DFT results

[transition-state theory on rev-vdW-DF2//r2SCAN+rVV10] bare Ru(0001), reaction Ti(NMe2)4 → Ti(NMe2)3* + NMe2* (Ti(NMe2)4 = tetrakis(dimethylamido)titanium) at a full inhibitor layer of bis(dimethylamino)dimethylsilane (bound by SiMe2(NMe2)2 → SiC6H17N2* + ½ H2; 1.9 per nm²), 1.57 nm² cell, gas at 10 Pa (remark: not checked against measurements; a structure isn't fully relaxed; from a constrained structure, not a true saddle; the inhibitors move aside, over an unknown barrier; with estimated vibrations): base-10 logarithm of the unimolecular rate constant from the adsorbed state in s⁻¹ at 250 °C = -17.6
[transition-state theory on optB88-vdW//r2SCAN+rVV10] clean Cu(111), reaction [C6H5S]* + Ru(tmm)(CO)3 → [C6H5S]Ru(tmm)(CO)2* + CO (Ru(tmm)(CO)3 = tricarbonyl(trimethylenemethane)ruthenium) at a full inhibitor layer of benzenethiol (bound by PhSH → C6H5S* + ½ H2; 5.4 per nm²), 1.48 nm² slab cell, gas phase at 10 Pa (remark: not checked against measurements; from a constrained structure, not a true saddle; with estimated vibrations): base-10 logarithm of the unimolecular rate constant from the adsorbed state in s⁻¹ at 250 °C = -80.2
[transition-state theory on rev-vdW-DF2//r2SCAN+rVV10] a-Si3N4 slab terminated by NH2 (4.3 nm⁻²) and NH (4.3 nm⁻²), reaction [C2H3O2]* + Hf(MeCp)2Me(OMe) → Me* + [C2H3O2]Hf(MeCp)2(OMe) (Hf(MeCp)2Me(OMe) = methoxo(methyl)bis(methylcyclopentadienyl)hafnium) at a full inhibitor layer of acetic acid (bound by AcOH + NH2* → C2H3O2* + NH3; 4.3 per nm²), 1.16 nm² slab cell, gas phase at 10 Pa (remark: not checked against measurements; an unconfirmed saddle; its edge-sharing tetrahedra may be unusually reactive; one patch of a glass that a learned potential made; the slab has a lower form; with estimated vibrations): base-10 logarithm of the unimolecular rate constant from the adsorbed state in s⁻¹ at 250 °C = -18.2
[transition-state theory on ωB97M-V//r2SCAN+rVV10] amorphous HfO2 with 6.7 OH/nm², reaction O-H* + PCl3 → O-PCl2* + HCl, 1.19 nm² slab cell, gas phase at 10 Pa (remark: r2SCAN+rVV10 missed its lab check on sticking probabilities; one patch of a glass that a learned potential made; other bonds change too; with estimated vibrations): base-10 logarithm of the unimolecular rate constant from the adsorbed state in s⁻¹ at 250 °C = 4.4
[transition-state theory on optB88-vdW//r2SCAN+rVV10] amorphous SiO2 with 4.1 OH/nm², reaction O-[C3H9Si]* + AlCl3 → O-AlCl2* + [C3H9Si]Cl at a full inhibitor layer of (dimethylamino)trimethylsilane (bound by SiMe3(NMe2) + H* → SiC3H9* + C2H7N; 2.8 per nm²), less one molecule per cell,, 1.45 nm² slab cell, gas phase at 10 Pa (remark: not checked against measurements; one patch of a glass that a learned potential made; the slab has a lower form; with estimated vibrations): base-10 logarithm of the unimolecular rate constant from the adsorbed state in s⁻¹ at 250 °C = -1.9
[transition-state theory on ωB97M-V//r2SCAN+rVV10] amorphous Al2O3 with 7.2 OH/nm², reaction BCl3 → BCl2* + Cl*, 1.11 nm² slab cell, gas phase at 10 Pa (remark: r2SCAN+rVV10 missed its lab check on sticking probabilities; includes a surface proton's move; one patch of a glass that a learned potential made; other bonds change too; the slab has a lower form): base-10 logarithm of the unimolecular rate constant from the adsorbed state in s⁻¹ at 250 °C = 7.9
[transition-state theory on rev-vdW-DF2//r2SCAN+rVV10] Cu2O(100) with 5.6 bridging OH/nm² (model of native copper oxide), reaction O-[C4H12NSi]* + MoCl5 → O-MoCl4* + [C4H12NSi]Cl at a full inhibitor layer of bis(dimethylamino)dimethylsilane (bound by SiMe2(NMe2)2 + H* → SiC4H12N* + C2H7N; 1.4 per nm²), 1.43 nm² slab cell, gas phase at 10 Pa (remark: not checked against measurements; with estimated vibrations): base-10 logarithm of the unimolecular rate constant from the adsorbed state in s⁻¹ at 400 °C = -1.1
[transition-state theory on optB88-vdW//r2SCAN+rVV10] clean W(110), reaction Hf(NMe2)4 → Hf(NMe2)3* + NMe2* (Hf(NMe2)4 = tetrakis(dimethylamido)hafnium) at a full inhibitor layer of acetylacetone (enol) (bound by Hacac → C5H7O2* + ½ H2; 2.7 per nm²), 1.48 nm² slab cell, gas phase at 10 Pa (remark: not checked against measurements; an unconfirmed saddle; the inhibitors move aside, over an unknown barrier; with estimated vibrations): base-10 logarithm of the unimolecular rate constant from the adsorbed state in s⁻¹ at 250 °C = -11.3
[transition-state theory on optB88-vdW//r2SCAN+rVV10] bare TiN(100), reaction RuCp2 → C10H9Ru* + H* (by C-H scission, on the surface's metal atoms; RuCp2 = bis(cyclopentadienyl)ruthenium) at a full inhibitor layer of butylphosphonic acid (bound by BuPO3H2 → PC4H10O3* + ½ H2; 5.6 per nm²), 1.78 nm² cell, gas at 10 Pa (remark: not checked against measurements; a surface atom is drawn up, over an unknown barrier; from a constrained structure, not a true saddle; its electronic state is in doubt; with estimated vibrations): base-10 logarithm of the unimolecular rate constant from the adsorbed state in s⁻¹ at 250 °C = -90.7